Calculated properties

r2SCAN+rVV10 run on α-cristobalite SiO2(101) with 4.9 single silanols per nm², band of the O-H stretch of hydrogen-bonded OH bonded to Si (one mode per cell) at the reacting site before the step O-HfCl3* + MeNH2 → O-HfCl2(NHMe)* + HCl (earlier: HfCl4 binds at O-H and loses Cl as HCl), 1.6 nm² cell (remark: such values missed their lab check in r2SCAN+rVV10) finished: harm. freq. = 3634 cm-1, harmonic wavenumber with deuterium substituted for hydrogen = 2647 cm-1
RPBE on rescaled r2SCAN geometries run on Mo2C (Pbcn), O at a vacancy trap on the Mo sublattice, O with 5 Mo and 2 C neighbors (remark: not checked against measurements; the lowest interstitial has a host atom off its site, which may take a high barrier to reach; in the undisturbed crystal it would dissolve less, bind to vacancies more strongly and perhaps move faster; a lower form may have been missed) finished: vacancy trapping energy of interstitial oxygen neglecting zero-point energy (positive when trapping is favorable) = 1.12 eV, O–vacancy binding energy (relative to interstitial O, positive for attraction, with r2SCAN ZPE correction) = 1.15 eV
HSE06 hybrid DFT run on periclase (MgO), N_O-V_Mg, charge 0, spin 1/2, about Cs symmetry, nucleus: Mg with 5 O at 2.03 to 2.16 Å and 1 N at 2.21 Å, 2.21 Å from the atom with the most spin, mean of 2 alike (remark: this charge is never the stable one) finished: ²⁵Mg quadrupolar coupling constant C_Q = 3.08 MHz, η_EFG = 0.82, net spin within the atom's Voronoi cell = -0.002 electrons, spin-up minus spin-down s occupation in the atom's PAW sphere = -0.001 electrons, spin-up minus spin-down p occupation in the atom's PAW sphere = -0.001 electrons
HSE06 on r2SCAN geometries run on amorphous ternary oxide containing indium and gallium in a mole ratio of 1 to 5, Ga atom (bonded to 4 O at 1.82 to 1.89 Å) (the 3rd highest in coupling of 5 such), defect-free, melt-quenched sample 6 (remark: such values missed their lab check; a learned potential made the glass) finished: C_Q(⁷¹Ga) = -13.6 MHz
r2SCAN+rVV10 run on 1L-GeS in the SnS-type phase, at -4% biaxial strain, in a form that is relaxed from a start with the two planes slid opposite ways, and the metals close together between the chalcogens, on the polar form's lattice (remark: not checked against measurements; the gap closes away from the polar form, so it's sensitive to the k-mesh) finished: energy measured from that of the polar phase = 80.26 meV per 4-atom cell
r2SCAN meta-GGA run on ZnSe (F-43m), under (111)[1-10] shear, all other stress components relaxed (remark: this method missed its lab check) finished: τ_ideal (true shear stress, first peak) = 5.12 GPa, ideal-strength-to-shear-modulus ratio = 0.222
PBEsol on HSE06 geometries run on HfSiO4 (I41/amd), B on Si's site next to interstitial H, charge +1, spin 1/2, about C1 symmetry, nucleus: O with 1 B at 1.55 Å and 2 Hf at 2.33 to 2.46 Å, with the most spin finished: isotropic hyperfine parameter a for ¹⁷O = -24.2 MHz, anisotropic part b of the ¹⁷O hyperfine interaction (A∥ = a_iso + 2b) = -84.1 MHz, e²qQ/h for ¹⁷O = -6.98 MHz, net spin within the atom's Voronoi cell = 0.566 electrons
harmonic transition-state theory on RPBE//rev-vdW-DF2 run on reaction Co(iPr-dad)2* → Co(CH3CH(CH3)NCHCNCH(CH3)CH3)(iPr-dad)* + H* on Si-terminated CoSi2(111) precovered with 4.0 I per nm², 1.49 nm² cell, iPr-dad: 1,4-diisopropyl-1,4-diazabutadiene (remark: may be too fast, as any rise to the separated fragments isn't counted) finished: log10 γ (reaction probability per gas-phase collision with the surface, no blocking by the layer, 300 °C) = -29.6
ωB97X-D3(BJ) run on gaseous NbCl4(NHtBu), name: (tert-butylamido)tetrachloroniobium finished: widest angle at niobium between Nb–Cl and Nb–N bonds = 115 degrees
RPBE//rev-vdW-DF2 run on SiHI2/TaSi2(10-12) (Si termination, CH3 precoverage 7.9 nm⁻²), 1.53 nm² of surface per periodic cell (remark: the same calculation in rev-vdW-DF2 missed its lab check on clean surfaces; the surface itself rearranges; the layer has a lower arrangement that the search missed) finished: E_f [HI(g)/SiH4(g)/H2(g) reference] = -0.27 eV
rev-vdW-DF2//r2SCAN+rVV10 run on Ge(100)-(2×1), with one I on each dimer atom, etch step (*Ge)2(*GeI)GeI + H2O(g) + H2O(g) → (*Ge)2(*GeI)Ge(OH) + HI(g) + H2O(g) (H2O replacing I, with a second H2O as the proton's relay), 1.28 nm² cell (remark: not checked against measurements) finished: E_coads of both molecules before reaction (negative if bound) = -0.44 eV, net reaction energy including product desorption, relative to the separated reactants = 0.68 eV, energy of reaction from the isolated reactants to the adsorbed products, without desorption = 0.15 eV, total desorption energy of both volatile products = 0.53 eV
HSE06 hybrid DFT run on monoclinic HfO2 (P2_1/c), Ti_Hf-Zr_Hf, charge +1, spin 1/2, about C1 symmetry, nucleus: O with 1 Ti at 1.88 Å and 2 Hf at 2.16 to 2.21 Å, 2.59 Å from the atom with the most spin finished: ¹⁷O HFC principal value A_ii (lowest in magnitude) = 0.37 MHz, ¹⁷O A-tensor eigenvalue of intermediate magnitude = -0.48 MHz, ¹⁷O HFC principal value A_ii (greatest in magnitude) = -44.9 MHz, core contribution to the ¹⁷O Fermi contact term = 13.0 MHz
binary-encounter-Bethe (BEB) theory on G0W0 levels//ωB97X-D3(BJ) run on gaseous Rh(NH2)(chd), name: amido(1,3-cyclohexadiene)rhodium (remark: not checked against measurements) finished: Maxwellian EII rate coefficient at kT_e = 2 eV = 1.6e-15 m³/s, Maxwellian EII rate coefficient at kT_e = 3 eV = 9.3e-15 m³/s, Maxwellian EII rate coefficient at kT_e = 5 eV = 4.7e-14 m³/s, Maxwellian EII rate coefficient at kT_e = 10 eV = 2.1e-13 m³/s
HISS run on interstitial O near the orthorhombic Hf0.5Zr0.5O2(100)/amorphous SiO2 interface, 0.4 Å into the orthorhombic Hf0.5Zr0.5O2 from interface 2, bonded to 1 Hf + 1 Si + 1 Zr at charge +2, bonded to 1 Hf + 1 Si + 1 Zr at charge -2 (remark: one site in one model; a metastable level in HSE06; the defect moves or rebonds away from this site; the same calculation in HSE06 missed its lab check) finished: defect charge transition energy (0/-1) above the valence band edge of orthorhombic Hf0.5Zr0.5O2 = 4.04 eV, defect charge transition energy (-1/-2) above the valence band edge of orthorhombic Hf0.5Zr0.5O2 = 1.99 eV
r2SCAN meta-GGA run on Hf0.25Zr0.75O2 (Pca2₁) doped with Si at 3.12% of the cation sublattice, zero stress, single Zr24Hf7SiO64 SQS, homogeneous polarization switching via the tetragonal phase (remark: the same calculation in r2SCAN+rVV10 missed its lab check; real films switch at far lower fields) finished: intrinsic coercive field from the maximum slope of the switching path, forward = 5.7 MV/cm, homogeneous-switching coercive field from the path's steepest slope, backward = 5.2 MV/cm
r2SCAN meta-GGA run on amorphous ternary oxide containing gallium and zinc in a mole ratio of 2 to 1, O atom (bonded to 2 Ga and 1 Zn at 1.82 to 1.97 Å) (the lower in coupling of 2 such), defect-free, melt-quenched sample 8 (remark: such values missed their lab check; a learned potential made the glass) finished: electric quadrupole coupling constant C_Q of the O-17 nucleus = 5.15 MHz, quadrupolar asymmetry = 0.84
r2SCAN meta-GGA run on (V_O + N) near the interface of GaN(1-100) with overlying SiO2, within non-crystalline SiO2, 0.7 Å from interface no. 1 (remark: one site in one model; includes a wider rearrangement of the stack; not checked against measurements) finished: E_b(N) at constant q = 0 (vs. free N atom, E_b > 0 means bound) = 4.52 eV, energy gain upon attaching an isolated nitrogen atom with the electron chemical potential at the VBM of GaN = 3.86 eV, binding energy relative to an isolated N atom with the Fermi level at midgap of GaN (positive = bound) = 4.59 eV, E_bind(N) (isolated-atom reference, exothermic positive, E_F = E_CBM of GaN) = 5.77 eV
r2SCAN+rVV10 run on adsorbed manganese cluster of 3 atoms on single-layer MoSe2, minimum-energy surface-parallel geometry finished: minimum Mn-Mn interatomic distance in the cluster = 2.84 angstrom, nearest-neighbour distance to surface Se = 2.59 angstrom, Q_Bader of the cluster = 1.30 e, Hirshfeld-partitioned net spin moment on the supported cluster = 14.1 μB, E_adh (vs. isolated cluster at its as-adsorbed geometry, positive if bound) = 2.44 eV
RPBE//rev-vdW-DF2 run on the reaction HCOOH* → HCO* + OH* on Ir(211) precovered with 1.8 CH2CHCH2 per nm², 1.09 nm² cell finished: E_TS − E_IS, with the adsorbed reactant as initial state = 0.58 eV, activation barrier for the back reaction starting from separately adsorbed products = 1.32 eV, TS energy shift, covered minus clean surface, gas-referenced = 0.15 eV
r2SCAN molecular dynamics run on initially clean W(110) surface with H at a coverage of 21.2 × 10¹⁴ cm⁻², recoil ejection of H from the surface, topmost H, bonded to 2 W atoms of the slab, initial velocity along the outward normal, 0.85 nm² supercell, T = 0 K (remark: this method missed its lab check on differences between elements' cohesive energies; from the kinematics of one elastic head-on hit from behind, so not a sputtering threshold) finished: incident He ion energy E_i at which T_max reaches the recoil threshold = 4.52 eV, incident Ne ion energy E_i at which T_max reaches the recoil threshold = 16.0 eV, incident Ar ion energy E_i at which T_max reaches the recoil threshold = 30.3 eV, incident Kr ion energy E_i at which T_max reaches the recoil threshold = 61.9 eV, incident Xe ion energy E_i at which T_max reaches the recoil threshold = 96.1 eV, threshold electron energy for knock-on ejection = 1.34 keV
LC-ωPBE-D3(BJ)/SMD//B3LYP-D4 run on the aqueous cleavage of the Si-O bond of Si(OSiH3)2F-OSiH3 (a cluster model of SiO2) by F⁻, 3 further explicit waters, etchant at 1 mol/L, associative path (remark: this method missed its lab check; no saddle was found, so a constrained structure stands in for it) finished: ΔG_TS2 relative to the free reactants (Si-O breaking, T = 25 °C) = 82.9 kJ mol⁻¹
rev-vdW-DF2 run on amorphous InGaZnO4 surface with 6.9 OH groups per nm², band of the bend of OH bonded to Ga and In (one mode per cell) at the reacting site after the step O-H* + Si2Cl6 → O-Si(SiCl3)Cl2* + HCl (SiCl3 = trichlorosilyl), cell covering 1.2 square nanometres (remark: such values missed their lab check in r2SCAN+rVV10; one small patch, and a learned potential made the glass; the product may have lower forms) finished: harm. freq. = 959 cm-1
r2SCAN+rVV10 + transition-state theory with a kT/h prefactor run on regular As-As bond near the Al2O3/As-terminated GaAs(001) interface, 1.0 Å into the GaAs from interface 1, the upper As-terminated (001) face of GaAs against Al2O3, total charge 0, reaction: among the atoms of As-As + HF, a step that breaks As-H and forms As-H (remark: one path at one site in one model; a more direct path may be much lower; not checked against measurements) finished: lg(k_f/s⁻¹), ZPE-corrected, at 125 °C = -8.0, lg(k_f/s⁻¹), ZPE-corrected, at 400 °C = 0.8, common logarithm of the zero-point-corrected back-reaction rate in s⁻¹ at 125 °C = -0.8, common logarithm of the zero-point-corrected back-reaction rate in s⁻¹ at 400 °C = 5.0
HSE06 on r2SCAN geometries run on amorphous indium gallium zinc oxide with an atomic ratio of In:Ga:Zn = 1:3:6, O atom (bonded to 1 In, 1 Ga and 1 Zn; to 1 In, 1 Ga and 2 Zn without the defect; 2.50 Å from the defect) at an O vacancy (charge +2; the missing O was bonded to 1 Ga and 2 Zn; nearest metals Zn at 2.3 Å, Zn at 2.4 Å, Ga at 2.5 Å, Zn at 2.9 Å and Ga at 3.0 Å) (remark: such values missed their lab check; a learned potential made the glass) finished: electric quadrupole coupling constant C_Q of the O-17 nucleus = 4.49 MHz